Sc2H2ClBr3 (P3m1) by r2SCAN+D3(BJ) → hole eff. mass (directional harmonic avg.) 2.172 m0
thiourea (CH4N2S) (Pnma) by rVV10 → hole eff. mass (directional harmonic avg.) 1.211 m0
Ni2V2O7 (C2/c), in the unit cell of Zn2V2O7 by PBEsol (remark: doubtful: the gap is so narrow that the bands may be inverted) → hole eff. mass (directional harmonic avg.) 2.784 m0
Li3NbO4 (I-42m), in the unit cell of Li3VO4 by r²SCAN (remark: doubtful) → hole eff. mass (directional harmonic avg.) 2.536 m0
Li2CsICl2 (I-42m) by rMS-RPBEl (remark: doubtful) → hole eff. mass (directional harmonic avg.) 4.981 m0
Pb2CdBr6 (P-31m) by GLLB-SC → hole eff. mass (directional harmonic avg.) 0.875 m0
ordered In0.25Ga0.75S (R3m), under 4 GPa pressure by rev-vdW-DF2 → hole eff. mass (directional harmonic avg.) 0.301 m0
LaPS (Pnma), +3% strain along the [100] axis, no transverse cell relaxation by PBEsol (remark: doubtful: the gap is so narrow that the bands may be inverted) → hole eff. mass (directional harmonic avg.) 1.849 m0
ZrSnSe2S2 (P-4), under 1.5 GPa pressure by PBEsol (remark: doubtful) → hole eff. mass (directional harmonic avg.) 1.153 m0
C6H2Br4 (P21/c) by rVV10 (remark: doubtful) → hole eff. mass (directional harmonic avg.) 1.630 m0
ordered MgS0.2Se0.2Te0.6 (R3m), ε_[1-100] = +1.2%, uniaxial by r²SCAN → hole eff. mass (directional harmonic avg.) 0.564 m0, total energy per atom referenced to zero strain 0.577 meV atom⁻¹, σ_uniaxial (tensile > 0) 0.533 GPa
ordered LiSn0.5Ge0.5S2 (Cm), (100) in-plane biaxial strain of -0.5% by PBEsol → hole eff. mass (directional harmonic avg.) 0.743 m0, total energy per atom referenced to zero strain 0.302 meV atom⁻¹, mean in-plane stress (negative in compression) -0.420 GPa
Kr (Fm-3m) by HSE06+D3 (remark: doubtful) → hole eff. mass (directional harmonic avg.) 2.670 m0
CCl3F3Pb (C2/m) by r2SCAN+D3(BJ) → hole eff. mass (directional harmonic avg.) 3.264 m0
Na2TlPS4 (I-42m) by HSE06 (remark: doubtful) → hole eff. mass (directional harmonic avg.) 0.731 m0
BiSbOS2 (P4/nmm) by BEEF-vdW → hole eff. mass (directional harmonic avg.) 0.082 m0